DFT results

## In2SeS2 (Cm)
DD-r2SCANH with spin-orbit coupling results
DD-r²SCANH E_g(min. direct) − E_g(fundamental): 0.37 eV

## HfZnTeO6 (P312, #149)
DD-r2SCANH with spin-orbit coupling results
DD-r²SCANH E_g(min. direct) − E_g(fundamental): 0.06 eV

## TiZrBa2S6 (Cm, #8)
DD-r2SCANH with spin-orbit coupling results
DD-r²SCANH E_g(min. direct) − E_g(fundamental): 0.00 eV

## wurtzite ZnS
DD-r2SCANH with spin-orbit coupling results
DD-r²SCANH E_g(min. direct) − E_g(fundamental): 0.00 eV